First-principles data

| Compound | Space group | Case | Method | Remark | Result | experimental value |
|---|---|---|---|---|---|---|
| monoclinic Cd4MgSe2Te3 | Cm, no. 8 | - | HISS | - | me* 0.14 mₑ | - |
| MnCo2Al | - | (110) film, about 10 Å thick, with Sn for the outermost Al | DFT-r2SCAN | - | net magnetization 1.23 μ_B/atom | - |
| BaPt3 | R-3m | (11-20) surface, 4.5 Å film | DFT-r2SCAN | - | surface energy γ 1.38 J m⁻² | - |
| Pb6SeTe5 | Pmmm | - | DFT (LDA) | - | theoretical largest gap near EF 0.412 eV; theoretical occupied-unoccupied gap 0.412 eV | - |
| orthorhombic Ti4PbCaBa2O12 | Fmm2, no. 42 | - | MACE-MPA-0+D3(BJ) (machine-learned potential) | - | highest Gamma-point phonon wavenumber of the calculated cell 775.3 cm⁻¹ | - |
| orthorhombic GaLiK2As2 | Cmce, no. 64 | (110) facet, 9.6 Å slab | HISS | - | theoretical minimum direct band gap 1.829 eV | - |
| Ca5Ag | C2/m | neutral Ag interstitial, 36-atom cell | r2SCAN+SOC | - | near-Fermi-level density of states (DOS, window half-width ≈ 0.4 eV) 0.961 states/eV per atom | - |
| tetragonal ordered PuAs0.5P0.5 | P4/mmm, no. 123 | - | BEEF-vdW | - | atomic volume 24.6 Å³ per atom | - |
| rhombohedral InCdPS | R3m, no. 160 | (11-20) facet, 8.3 Å slab | HSE03 | doubtful: it includes the strain energy of another functional's geometry | surface energy γ 0.52 J m⁻² | - |
| orthorhombic Pd | Cmcm, no. 63 | - | AM05 | - | theoretical Eg 0.00 eV | Pd (Fm-3m): band gap 0 eV (a metal, no gap) |
| rhombohedral Al8C3N4 | R-3m, no. 166 | - | r2SCAN+SOC | - | near-Fermi-level density of states (DOS, window half-width ≈ 0.4 eV) 0.085 states/eV per atom | - |
| orthorhombic Ga4PdPt3Ba2 | C222, no. 21 | neutral palladium-on-gallium antisite (Pd_Ga) (site 1 of 3), 30-atom simulation cell, with respect to the elemental phases | DFT-PBEsol | - | E_f 0.71 eV | - |
| cubic RhRb3H6 | Fm-3m, no. 225 | cesium-for-rubidium substitution (Cs_Rb) (6-fold site), 1 out of 12 | DFT (LDA) | doubtful: it includes the strain energy of another functional's geometry | substitution energy E_sub 0.18 eV | - |
| orthorhombic Zn2Pd3CuCa | Fmm2, no. 42 | - | DFT-r2SCAN | - | atomic volume 16.0 Å³ per atom | - |
| tetragonal AlAuTi | I4mm, no. 107 | - | EAM (force field) | doubtful: it relaxed to a cell whose proportions differ from the given one's by over 8% | softest optical mode frequency at q = 0 (negative if unstable) 96.16 cm⁻¹ | - |
| monoclinic Cu2USr2S5 | C2/m, no. 12 | - | DFT-HSE06 | - | net magnetization 0.20 μ_B/atom | - |
| Sc2BiO | P4/nmm | neutral O interstitial, 32-atom cell | DFT-HSE06 | - | near-Fermi-level density of states (DOS, window half-width ≈ 0.4 eV) 0.292 states/eV per atom | - |
| Mn5Si3-type Ti5Si3 | - | ruthenium-for-titanium substitution (Ru_Ti) (15-fold site), 1 out of 20 | PET-OMat-S (machine-learned potential) | - | substitution energy E_sub 0.39 eV | - |
| cubic Ti6CSb2 | Fm-3m, no. 225 | - | PBEsol+DMFT | - | largest paramagnetic-state d-shell local moment at long times 0.243 μ_B; max. d-shell μ_inst 1.656 μ_B; quasiparticle mass renormalization 1.321 | - |
| Zn6TeSe5 | C2 | - | SevenNet-l3i5 (machine-learned potential) | - | B0 61 GPa | - |
| double perovskite CoFeLa2O6 | R-3, no. 148 | tin-for-cobalt substitution (Sn_Co), 1 out of 4 | DFT-HSE06 | doubtful | total magnetic moment per cell 19 μ_B | - |
| Zr6Ga2Al | P-62m | (10-10) surface, 13.0 Å film | HSEsol | doubtful: it includes the strain energy of another functional's geometry | surface energy γ 2.08 J m⁻² | - |
| rhombohedral TlAgNa2F6 | R3, no. 146 | neutral thallium-on-silver antisite (Tl_Ag), periodic cell with 40 atoms | SOGGA | - | theoretical occupied-unoccupied gap 1.207 eV | - |
| tetragonal Zn4Sc5La | P4/mmm, no. 123 | (110) facet, 4.7 Å slab | DFT-r2SCAN | - | work function 3.46 eV | - |